First-principles data

crystal  space group  case  functional  remark  result  measured
SrTiV<sub>2</sub>O<sub>8</sub>  C2/m  -  AK13  -  hole mass (harmonic mean over directions) 2.682 m_e  -
RbHgNO<sub>3</sub>Cl<sub>2</sub>  P6<sub>3</sub>/mmc  -  SevenNet-l3i5 (machine-learned potential)  -  formation energy -0.87 eV per atom  -
CsCl-type AgSc  -  -  r²SCAN  without LO-TO splitting  highest zone-center phonon 166 cm⁻¹  -
In2Al4As5Sb  P3m1  on the lattice of In2Al4P5Sb  HSE  -  calculated smallest direct gap 1.601 eV  -
Co<sub>6</sub>Cu<sub>2</sub>FeNi  Amm2  on the lattice of Co6Pd2FeNi  r²SCAN  -  magnetic moment 1.46 μB per atom  -
ZrWMo<sub>2</sub>S<sub>8</sub>  P-6m2  -  GFN1-xTB (tight binding)  doubtful: it relaxed to a cell whose proportions differ from the given one's by over 8%  bulk modulus 56 GPa  -
TaCo<sub>2</sub>Ni  I-4m2  +1.5% shear strain between [100] and [001]  HISS  -  calculated band gap 0.00 eV  -
CaTiIrAl  P4222  -  optB88-vdW  -  calculated band gap 0.00 eV  -
Cu3Mg  Pm-3m  -  SevenNet-0 (machine-learned potential)  -  longitudinal speed of sound in a polycrystal 4.500 km/s; transverse speed of sound in a polycrystal 2.120 km/s; elastic Debye temperature 299.9 K  -
NbMo3Se7Te  P3m1  -  GFN1-xTB (tight binding)  -  density of states within about 0.4 eV of the Fermi level 0.364 states/eV per atom  -
Cs<sub>3</sub>InF<sub>6</sub>  I4/mmm  on the lattice of Cs3TlF6  GGA-PBEsol  -  median energy of the optical transitions 12.88 eV  -
cubic Sc<sub>3</sub>In  -  -  r²SCAN  -  elastic constant C44 43.91 GPa; Poisson's ratio (Hill average) 0.276; longitudinal speed of sound in a polycrystal 4.927 km/s; transverse speed of sound in a polycrystal 2.742 km/s; elastic Debye temperature 318.9 K  Sc3In (P63/mmc): Debye temperature = 343 K (from elastic constants, sound velocity)
LuClAt2  R3m  -  TASK  -  hole mass (harmonic mean over directions) 0.660 m_e  -
ZrSn<sub>2</sub>S<sub>2</sub>Se<sub>4</sub>  Cm  -  rev-vdW-DF2  -  volume 25.2 Å³ per atom  -
CsRbCu<sub>2</sub>SbP  P-3m1  -  HSE  -  calculated band gap 0.00 eV  -
La<sub>5</sub>AgS<sub>8</sub>  I-4  -0.8% biaxial strain in the (100) plane  r2SCAN0  -  calculated smallest direct gap 3.728 eV  -
SbIn<sub>3</sub>S<sub>4</sub>Te<sub>2</sub>  Cm  -0.8% uniaxial strain along [001]  HSE  -  volume 33.0 Å³ per atom  -
rorisite (CaFCl)  -  -2.4% biaxial strain in the (001) plane  GGA-PBEsol  without LO-TO splitting  highest zone-center phonon 355 cm⁻¹  -
Au<sub>8</sub>In<sub>2</sub>Bi  P-1  -  GGA-PBEsol  -  density of states within about 0.4 eV of the Fermi level 0.316 states/eV per atom  -
CoNiC2  Pm, No. 6  -  PET-OMat-S (machine-learned potential)  -  formation energy 0.56 eV per atom  -
MgLa<sub>2</sub>MoO<sub>6</sub>  R-3  -  SCAN  -  magnetic moment 0.20 μB per atom  -
Zr<sub>4</sub>TiMg<sub>5</sub>  P4/mmm  +2% biaxial strain in the (001) plane  GGA-PBEsol  -  volume 20.8 Å³ per atom  -
Cd3HgTe4  Pmm2  -  PBE0-1/3  doubtful: it includes the strain energy of another functional's geometry  energy relative to the I-42m order -0.307 meV/atom  -
Cd4La3YPd8  R-3m  -  PET-OMat-S (machine-learned potential)  without LO-TO splitting  highest zone-center phonon 174 cm⁻¹  -
BiFeO<sub>3</sub>  P4mm  -1.2% uniaxial strain along [110]  r2SCAN+rVV10  -  calculated band gap 1.56 eV  -
BaZnGa<sub>2</sub>In  I-4m2  -  GGA-PBEsol  -  calculated band gap 0.00 eV  -
SrTa<sub>2</sub>O<sub>6</sub>  P-31m  -1.2% biaxial strain in the (10-10) plane  r²SCAN  doubtful  hole mass (harmonic mean over directions) 1.269 m_e  -
HfMnRhNi  P-42m  -  PET-OMat-S (machine-learned potential)  -  volume 15.0 Å³ per atom  -
NbPt2Al  Fm-3m  -  GGA-PBEsol  -  formation energy -0.61 eV per atom  -
Ni<sub>12</sub>AlAgCu<sub>2</sub>  P-1  -  GGA-PBEsol  -  density of states within about 0.4 eV of the Fermi level 1.299 states/eV per atom; spin polarisation near the Fermi level -41.63 %; largest spin moment on one atom 0.484 μB  -
anti-Ruddlesden–Popper Ca4As2O  I4/mmm  -  vdW-DF-cx  -  hole mass (harmonic mean over directions) 0.333 m_e  -
VAu  Pm-3m  -  WC  doubtful: it includes the strain energy of another functional's geometry  energy relative to the P21/m structure 175.2 meV/atom  -